1. DyTbTl2Se4 [P2/m]: r²SCAN+rVV10 (remark: 4f levels left out) theoretical smallest valence-to-conduction band separation at the same k-point 1.48 eV, theoretical band gap including spin-orbit coupling 1.36 eV, theoretical minimum direct band gap with spin-orbit coupling 1.43 eV
2. HfY2As3 [P-3m1]: r2SCAN unscreened free-carrier plasma energy ħω_p 3.86 eV, lowest of the three principal unscreened plasma energies 2.89 eV, lowest plasmon energy 17.31 eV, fraction of incident sunlight absorbed by an opaque specimen 59 %, visible light transmission (VLT) through a 10 nm film 43 %, width of the hyperbolic region 0.10 eV
3. Ruddlesden-Popper Zr2Ba3S7 [I4/mmm]: r²SCAN+rVV10 elastic stiffness C11 141 GPa, elastic stiffness C12 29.4 GPa, elastic stiffness C13 35.1 GPa, elastic stiffness C33 124 GPa, elastic stiffness C44 25.0 GPa, elastic stiffness C66 30.1 GPa
4. LaMg3Rh4 [P4/mmm]: r2SCAN formation enthalpy -0.50 eV/atom
5. NpCuBaSe4 [P21/m]: r²SCAN+rVV10 magnitude of the Np spin magnetic moment with spin-orbit coupling 3.11 μ_B
6. Al7Zn5La [Imm2]: r2SCAN 5d-projected local density of states at the Fermi level per eV per lanthanum atom 0.54, 4f-projected local density of states at the Fermi level per eV per lanthanum atom 0.19, 3d-projected local density of states at the Fermi level per eV per zinc atom 0.016, 3p-projected local density of states at the Fermi level per eV per aluminum atom 0.27
7. BiAlV2O8 [P-3m1]: r2SCAN avg. Bader charge (Bi) 2.10 e, avg. Bader charge (Al) 2.61 e, avg. Bader charge (V) 2.28 e, avg. Bader charge (O) -1.16 e
8. IrRhCa4 [C2/c], 193Ir Mössbauer spectrum: r2SCAN Ir IS vs. Ir metal 2.19 mm/s